Simulation summary

CaPtZn3 (Cmcm); SOGGA; density of states within about 0.2 eV of the Fermi level: 0.357 states/eV per atom
orthorhombic Si₂TaZr₃ (110) (Fmm2), 4.5 Å thick film; rMS-RPBEl; density of states within about 0.2 eV of the Fermi level: 0.908 states/eV per atom
orthorhombic CoFeIP (Pmm2); rev-vdW-DF2; density of states within about 0.2 eV of the Fermi level: 0.588 states/eV per atom; mean Fermi velocity: 2.870 10⁵ m/s
tetragonal Al₂Co₂NiPt (110) (P4mm), 7.9 Å thick film; vdW-DF2; density of states within about 0.2 eV of the Fermi level: 0.842 states/eV per atom; spin polarisation near the Fermi level: -22.97 %; largest spin moment on one atom: 1.366 μB
hexagonal Mg₂NiSi (11-20) (P6₃/mmc), 8.2 Å thick film; HSE; density of states within about 0.2 eV of the Fermi level: 0.206 states/eV per atom
tetragonal SiTiZr (I4/mmm); HSE12s; density of states within about 0.2 eV of the Fermi level: 0.774 states/eV per atom
CaLa4N4 (I4/m), (100) surface, 8.2 Å film; r²SCAN+SOC; density of states within about 0.2 eV of the Fermi level: 0.384 states/eV per atom
tetragonal AlIn₈ (100) (I4/mmm), 5.1 Å thick film; HISS; density of states within about 0.2 eV of the Fermi level: 0.502 states/eV per atom
InMgZn, (11-20)-cut slab, thickness ~9 Å, Tl replacing the outermost In atoms; HSE; density of states within about 0.2 eV of the Fermi level: 0.304 states/eV per atom
NbRh8 (I4/mmm), (001) surface, 5.7 Å film; HSE; density of states within about 0.2 eV of the Fermi level: 1.155 states/eV per atom
monoclinic RhSnY₂ (100) (P2₁/m), 17.4 Å thick film; r²SCAN+D3(BJ); density of states within about 0.2 eV of the Fermi level: 0.628 states/eV per atom
Sc5Ru4Ga (P4/mmm); HISS; density of states within about 0.2 eV of the Fermi level: 0.439 states/eV per atom